| Formula | Space group | System | Method | Remark | Result |
|---|---|---|---|---|---|
| bare (100)-oriented TiN surface | - | one impact of a neutral 50 eV Ar atom, incident at 75° from the normal, on a line that passes 1.24 Å from N at the top and 1.97 Å from Ti 0.2 Å below the top, slab at 0 K, depths below the host's highest atom, negative above it | r²SCAN molecular dynamics | one trajectory, not a mean | distance from the projectile to the nearest atom at 153.2 fs 4.56 Å |
| metal–ferroelectric–metal stack (P4mm PbZr0.5Ti0.5O3 (001) film, CoAl (001) electrodes with Co termination, short-circuited) | - | 17 cation planes thick, ending in PbO, ordered alloy, CsCl-type CoAl strained to fit the film, abrupt single-domain model | r²SCAN+rVV10 | not checked against measurements; sensitive to spin | out-of-plane E-field in the film (negative if depolarizing) -2.1 MV/cm |
| cuprite red copper oxide | - | Rh substitutional on Cu | r²SCAN with HSE06 band edges | such peaks were too low in GaN | free-to-bound emission peak (radiative electron capture, initial q = +1) 1.13 eV |
| amorphous In-Ga mixed oxide with a molar In-to-Ga ratio of 1:2 | - | O atom (neighbours Ga at 1.84 Å (which has 4 O), In at 2.03 Å (4 O), In at 2.23 Å (4 O); 3.54 Å from the defect) at an O vacancy (charge 0; the missing O was bonded to 1 In and 2 Ga; nearest metals In at 1.6 Å, Ga at 1.7 Å, Ga at 2.4 Å, Ga at 3.2 Å and Ga at 3.7 Å), 1 eV broadening, energy scale calibrated to ZnO's measured peak | r²SCAN with half a core hole | such values missed their lab check; a learned potential made the glass | oxygen K-edge photoabsorption onset (defined by σ reaching 0.25 Mb) 531.25 eV; center of mass of the O K-edge XAS spectrum between 528 and 548 eV 538.52 eV; O K-edge NEXAFS peak position (1st of 3) 533.0 eV; O K-edge NEXAFS peak energy (2nd peak out of 3) 536.5 eV; E_peak (O K-edge absorption, peak 3 of 3) 537.8 eV |
| an NbOI2-type monolayer of NbOI2 | - | at +1% biaxial strain, relaxed from a polar start | HSE06 on r²SCAN+rVV10 geometries | not checked against measurements | valence band maximum relative to the vacuum above (at X) -5.925 eV; conduction band minimum at Y relative to the top vacuum level -4.074 eV |
| bromine-doped 2H-WSe2 (P63/mmc) at a doping concentration of 2.0×10²¹ cm⁻³ (6.25% of Se sites) | - | bulk layered crystal, periodic array of neutral dopants, at the undoped r2SCAN+rVV10 lattice, no spin-orbit coupling | TASK on r²SCAN+rVV10 geometries | not checked against measurements; the sampled k-points may miss some valleys | EF − EC (undoped host with the same number of electrons in jellium) 0.233 eV |
| reaction Ni(CH2CHCH2)(Cp)* → Ni(CH2CHCH2)* + (Cp)* on Ni-terminated δ-Ni2Si(100) (axes b < a < c) precovered with 7.6 H per nm² | - | 1.05 nm² cell | optB88-vdW//rev-vdW-DF2 | the same calculation in rev-vdW-DF2 missed its lab check on clean surfaces' barriers; the layer rearranges into a higher form than its reference, and a lower one may exist; it binds differently on the clean surface | transition-state energy relative to that on the clean surface, both referenced to the gas phase 1.07 eV |
| OsAl | Pm-3m | Cd migration by the vacancy mechanism, on Os's site, paired with a vacancy of Os, rich limits set by the pure elements or spontaneous vacancies, ignoring other compounds | optB86b-vdW on r²SCAN geometries | the same calculation in r2SCAN missed its lab check; an upper bound; diffusion in real samples may be far faster | diffusion activation energy at the equilibrium vacancy concentration under Os-rich conditions 4.06 eV; diffusion activation energy at the equilibrium vacancy concentration under Al-rich conditions 3.32 eV |
| In-Ga-Zn oxide (amorphous, 1:3:6 metal atomic ratio) | - | Zn atom (bonded to 4 O; 2.10 Å from the defect) at an O vacancy (charge +2; the missing O was bonded to 2 Ga and 2 Zn; nearest metals Zn at 2.1 Å, Ga at 2.5 Å, Zn at 2.5 Å, Ga at 3.3 Å and Ga at 3.3 Å) | r²SCAN | such values missed their lab check; a learned potential made the glass; includes a lasting rearrangement of the glass; the sign means little, as η is near 1 | ⁶⁷Zn quadrupolar coupling constant C_Q -23.5 MHz; η (EFG) 1 |
| wurtzite aluminium nitride | - | pair made of a S substitutional on N and a Li substitutional on Al, charge +1, spin 1, about Cs symmetry, nucleus: S with 3 Al at 2.22 to 2.25 Å and 1 Li at 2.27 Å, part of the defect, 3.03 Å from the atom with the most spin | HSE06 | - | Voronoi spin population of the atom 0.114 electrons; Ns↑ − Ns↓ in the atom's PAW sphere 0.012 electrons; atomic p spin population ρp (PAW sphere) 0.078 electrons; Nd↑ − Nd↓ in the atom's PAW sphere 0.001 electrons |
| 3C-SiC | F-43m | Pt on Si's site, 3C polytype, charge -1, spin 3/2, about Td symmetry, nucleus: Si with 4 C at 1.85 to 1.90 Å, 3.1 Å from the atom with the most spin, mean of 12 alike | DD-PBE0 on HSE06 geometries | the isotropic part lacks core polarization | isotropic HFCC of ²⁹Si -0.24 MHz; axial spin-dipolar term b of the ²⁹Si A-tensor (A∥ = a_iso + 2b) -0.21 MHz |
| In-Ga-Zn oxide (amorphous, 10:1:1 metal atomic ratio) | - | O atom (of a hydroxyl; neighbours Zn at 2.02 Å (which has 4 O), In at 2.31 Å (6 O), In at 2.33 Å (6 O); H at 0.968 Å; 0.97 Å from the defect) at an O vacancy holding two H (charge +2; as one H on metal and a hydroxyl; the missing O was bonded to 2 Ga and 1 Zn; nearest metals Ga at 1.8 Å, Zn at 1.9 Å, Ga at 2.8 Å, Ga at 3.2 Å and In at 3.5 Å) | HSE06 ΔSCF on r²SCAN geometries | a learned potential made the glass; without the cell's charged background, about 0.2 eV higher per unit of positive charge | O 1s BE shift vs. mean O BE of the defect-free film 1.82 eV |
| Ta2C | P-3m1 | Ga migration by the vacancy mechanism, on Ta's site, paired with a vacancy of Ta | optB86b-vdW on r²SCAN geometries | not checked against measurements; activation energies built on it missed their lab check | migration energy in the (001) plane 3.47 eV; upper bound on the migration barrier for three-dimensional diffusion 5.32 eV; E_saddle,max (solute hops) − E_min (solute–vacancy pair) 3.47 eV |
| gas-phase ligand exchange between YCl3 and AlH(CH3)2 to form YHCl2 and Al(CH3)2Cl | - | - | ωB97X-D3(BJ) | - | Y–H internuclear separation for the new bond in the first-listed product 1.97 Å; MBO(Y–H) for the new bond in the first product 0.95; Y Hirshfeld charge (first product) 0.86 e; Al–Cl internuclear separation for the new bond in the second-listed product 2.11 Å; MBO(Al–Cl) for the new bond in the second product 1.14; q(Al) (Hirshfeld, second product) 0.58 e |
| hydroxylated bixbyite Y2O3(111) with 3.1 bridging OH/nm² | - | reaction O-H* + O-Y(C5H5)2* → (O)2Y(C5H5)* + CpH (later ligand exchange; following O-H* + YCp3 → O-Y(C5H5)2* + CpH; the grafted Y is bonded to one O and one OH of the surface), 1.94 nm² cell | r²SCAN+rVV10 | - | transition-state interatomic distance of the H–C bond made in the reaction 1.21 Å; transition-state interatomic distance of the O–H bond broken in the reaction 1.61 Å; TS bond length r(Y–C), shortest of 5 bonds broken in the reaction 2.87 Å; length of the longest of 5 scissile Y–C bonds in the TS geometry 3.04 Å; lower limit of the transition-state imaginary frequency 346 cm^-1 |
| Co occupying Ru sites at the coincidence-lattice interface of RuAl(110) against N-terminated TiN(111) | - | one solute atom per 1.64 nm², matched at 13:21 surface cells, rotated by 11.3°, TiN strained by 1.7% and -1.2% | r²SCAN | not checked against measurements; an idealized interface, with no sites tried inside the TiN; may not be fully relaxed; the host has moments that may be an artifact | surface segregation energy of a substitutional solute from bulk RuAl onto the RuAl fracture surface (< 0 when bound) -0.22 eV |